VB (space group I41/amd)
functional: hybrid DFT (HSE06)
density of states within about 0.2 eV of the Fermi level: 0.245 states/eV per atom

nickel disulphide (space group #164), keeping the NiSe2 lattice
functional: r2SCAN+rVV10
density of states within about 0.2 eV of the Fermi level: 0.492 states/eV per atom
mean Fermi velocity: 3.187 10⁵ m/s

YLa3S4 (space group #65)
functional: DFT (LDA)
density of states within about 0.2 eV of the Fermi level: 0.490 states/eV per atom

Ti2Sn (space group P63/mmc)
functional: DFT (LDA)
density of states within about 0.2 eV of the Fermi level: 0.590 states/eV per atom

VTiSi (space group #129)
functional: DFT (r2SCAN)
density of states within about 0.2 eV of the Fermi level: 0.511 states/eV per atom

FeMgF6 (space group #148)
functional: PBEsol+U
density of states within about 0.2 eV of the Fermi level: 0.630 states/eV per atom
spin polarisation near the Fermi level: 100 %
largest spin moment on one atom: 3.823 μB

Ag4CaSb2 (space group #166)
functional: DFT-PBEsol
density of states within about 0.2 eV of the Fermi level: 0.172 states/eV per atom
shear modulus (Hill average): 16.64 GPa
Young's modulus (Hill average): 46.01 GPa
elastic constant C11: 130.6 GPa
elastic constant C12: 61.44 GPa
elastic constant C13: 36.51 GPa

PtIrScAl (space group #216)
functional: DFT (r2SCAN)
density of states within about 0.2 eV of the Fermi level: 0.556 states/eV per atom
mean Fermi velocity: 5.419 10⁵ m/s
Drude plasma energy (mean over directions): 5.875 eV
resistivity times mean free path, ρλ (mean over directions): 9.413 10⁻¹⁶ Ω m²

Lu (space group P63/mmc), +3% biaxial strain in the (11-20) plane, other dimensions held
functional: DFT-PBEsol
density of states within about 0.2 eV of the Fermi level: 1.772 states/eV per atom
mean Fermi velocity: 2.818 10⁵ m/s
Drude plasma energy (mean over directions): 4.071 eV
resistivity times mean free path, ρλ (mean over directions): 9.912 10⁻¹⁶ Ω m²
energy relative to the unstrained cell: 18.36 meV/atom
mean in-plane stress, positive in tension: 3.322 GPa

WNbS2Te2 (space group #187), keeping the TiWS2Te2 lattice
functional: rVV10
density of states within about 0.2 eV of the Fermi level: 0.832 states/eV per atom

Hf2GaC (space group R-3m), +1.5% uniaxial strain along [11-20]
functional: WC
density of states within about 0.2 eV of the Fermi level: 0.291 states/eV per atom
mean Fermi velocity: 6.208 10⁵ m/s

AlInSe2Te (space group #8), ε_biax = -1.6% in the (001) plane
functional: TM
density of states within about 0.2 eV of the Fermi level: 0.096 states/eV per atom